First-principles data

HfSSe in P3m1, #156 (sheared by +3.6% between the [11-20] and [1-100] axes) was studied in PET-OMat-S+D3(BJ) (machine-learned potential), where its energy relative to the unstrained cell equals 4.647 meV/atom and its shear stress equals 1.815 GPa.